First-principles data

Crystal	Symmetry	Case	Method	Remark	Result
Ba2BiNbO6	C2/m	Sb substituting for Bi, 1 in 4	DFT (r2SCAN)	-	substitution energy -0.17 eV
La2YLuO6	P21/c, #14	S replacing O (S(O)) (site 2 of 3), dopant: S, 4.17%	DFT (r2SCAN)	-	calculated widest gap near the Fermi level 4.413 eV; calculated gap between filled and empty levels 4.413 eV
SrBi2ZrO6	R3	-	DFT-PBEsol	doubtful: two programs disagree under PBEsol	hole mass (harmonic mean over directions) 2.488 m_e; shear modulus (Hill average) 22.24 GPa; Young's modulus (Hill average) 61.77 GPa; Poisson's ratio (Hill average) 0.389; longitudinal speed of sound in a polycrystal 4.064 km/s; transverse speed of sound in a polycrystal 1.733 km/s
LuSb2O4Cl	P4/mmm, #123	neutral Cl vacancy defect (v(Cl)), 32-atom supercell, elemental reference states	DFT (r2SCAN)	-	defect formation energy 3.03 eV